Computed values

r2SCAN+rVV10 gives Br₃CuRb [#139] an rms displacement of Rb along c at 298 K of 0.182 Å, a square root of the mean-square displacement (MSD) of Rb along an axis normal to c at 298 K of 0.169 Å, an rms displacement of Cu along c at 298 K of 0.139 Å, a square root of the mean-square displacement (MSD) of Cu along an axis normal to c at 298 K of 0.135 Å, an rms displacement of Br along c at 298 K of 0.164 Å and a square root of the mean-square displacement (MSD) of Br along an axis normal to c at 298 K of 0.160 Å. r2SCAN meta-GGA predicts that magnesium silicon diphosphide (MgSiP₂) [#33] (absolute temperature 300 K) has a lattice thermal conductivity along the a axis within a single 100 nm grain of 8.5 W/(m K), a single-grain lattice thermal conductivity κl (b axis, 100 nm grain) of 9.6 W/(m K) and an intragrain lattice thermal conductivity along c for a grain size of 100 nm of 8.7 W/(m K). HSE06 hybrid DFT gives Bi₂ClLuO₄ [#123] a high-frequency dielectric constant ε∞ of 4.86, a real part of the refractive index of 2.20, an optical anisotropy Δn of 0.132, a R (below Eg) of 0.141 and an αel of 17.6 Å³ per formula unit. r2SCAN+rVV10 predicts that BeTe₄Zn₃ [#121] (absolute temperature 300 K) has a lattice thermal conductivity along the a axis within a single 100 nm grain of 5.8 W/(m K), a single-grain lattice thermal conductivity κl (b axis, 100 nm grain) of 5.8 W/(m K) and an intragrain lattice thermal conductivity along c for a grain size of 100 nm of 4.8 W/(m K). r2SCAN + spin-orbit coupling gives mobile holes (h⁺) in AlF₅Tl₂ [#63] a 900 K Seebeck coefficient when doped to 1e+18 carriers per cubic centimeter of 709 μV K⁻¹, a 900 K Seebeck coefficient when doped to 1e+19 carriers per cubic centimeter of 511 μV K⁻¹, a 900 K Seebeck coefficient when doped to 1e+20 carriers per cubic centimeter of 317 μV K⁻¹ and a 900 K Seebeck coefficient when doped to 1e+21 carriers per cubic centimeter of 153 μV K⁻¹. r2SCAN+rVV10 predicts that Cd2SnSiAs4 [I-42m] (at 600 K) has a κ_lat of 2.5 W/(m K), an isotopically pure lattice thermal conductivity of 2.5 W/(m K), a polycrystalline lattice thermal conductivity (100 nm grain size) of 1.6 W/(m K), a lattice thermal diffusivity αL of 1.6 mm²/s, a constant-volume heat capacity of 1.58 MJ/(m³ K) and a heat-capacity-weighted phonon–phonon linewidth in per cent of frequency of 2.9. r2SCAN meta-GGA predicts that AlAs₈Ga₇ [#216] has an average ħω_LO of 36 meV. HSE06 + spin-orbit coupling predicts that electrons in Mg3CrN4 [Pmn21] has a maximum S²σ/τ at 300 K of 18 ×10¹⁰ W/(m K² s), a maximum S²σ/τ at 600 K of 29 ×10¹⁰ W/(m K² s) and a maximum S²σ/τ at 900 K of 31 ×10¹⁰ W/(m K² s). r2SCAN meta-GGA gives AlBa₂Cu₂F₁₂ [#2] a one-dimensional r.m.s. amplitude of vibration of barium atoms at 0 K of 0.040 Å, a one-dimensional r.m.s. amplitude of vibration of copper atoms at 0 K of 0.040 Å, a one-dimensional r.m.s. amplitude of vibration of aluminum atoms at 0 K of 0.045 Å and a one-dimensional r.m.s. amplitude of vibration of fluorine atoms at 0 K of 0.063 Å. r2SCAN meta-GGA predicts that TbNi4B [P6/mmm] has an ωp of 3.6 eV, a root-mean-square Fermi velocity of 0.42 ×10⁶ m/s, an electron–phonon coupling-weighted log-average phonon energy ħω_log of 18 meV, a ħω̄_2 of 26 meV, a λ⟨ω²⟩ of 160 meV² and a median phonon energy weighted by α²F(ω)/ω of 17 meV. r2SCAN meta-GGA predicts that Sr2Sb2O7 [Imma] has a one-dimensional r.m.s. amplitude of vibration of strontium atoms at 298 K of 0.087 Å, a one-dimensional r.m.s. amplitude of vibration of antimony atoms at 298 K of 0.052 Å and a one-dimensional r.m.s. amplitude of vibration of oxygen atoms at 298 K of 0.080 Å. PBEsol + spin-orbit coupling gives Y2RuIrIn [Imm2] an ωp of 2.9 eV, a root-mean-square Fermi velocity of 0.35 ×10⁶ m/s, a spin-summed density of states at the Fermi energy of 0.56 per eV per atom, an Eliashberg coupling constant λ of 0.44, a transport EPC parameter of 0.42 and a phonon energy at 50% of the integrated transport EPC strength λtr of 13 meV. r2SCAN + spin-orbit coupling gives Sn3S4 [C2/m] (remark: The undoped crystal's own electrons and holes change the coefficient by 10 μV/K or more up to 10¹⁸ per cm³ at 600 K and up to 10¹⁹ at 900 K, and the second set's often at heavier doping and lower temperature too. Those values, of which some even have their sign reversed, hang on the gap, and on giving electrons and holes the same relaxation time. r2SCAN usually makes a gap too narrow. HSE06 gives these bands a gap of 0.73 eV) an intrinsic thermopower at 300 K of -230 μV K⁻¹, an intrinsic thermopower at 600 K of -160 μV K⁻¹ and an intrinsic thermopower at 900 K of -134 μV K⁻¹. r2SCAN + spin-orbit coupling predicts that In₂P₂Sr [#166] (remark: The undoped crystal's own electrons and holes change the coefficient by 10 μV/K or more up to 10¹⁸ per cm³ at 900 K, and the second set's often at heavier doping and lower temperature too. Those values hang on the gap, and on giving electrons and holes the same relaxation time. r2SCAN usually makes a gap too narrow. HSE06 gives these bands a gap of 0.95 eV) has an intrinsic S at T = 600 K (DOS scattering model) of -453 μV K⁻¹ and an intrinsic S at T = 900 K (DOS scattering model) of -187 μV K⁻¹. r2SCAN+U and HSE06 gives F₆MgNiZn [#163] an ωLO,max of 569 cm^-1. r2SCAN + spin-orbit coupling gives conduction electrons in sodium tetrahydridoborate (NaBH₄) [#137] a maximum S²σ/τ at 300 K of 14 ×10¹⁰ W/(m K² s), a maximum S²σ/τ at 600 K of 46 ×10¹⁰ W/(m K² s) and a maximum S²σ/τ at 900 K of 87 ×10¹⁰ W/(m K² s).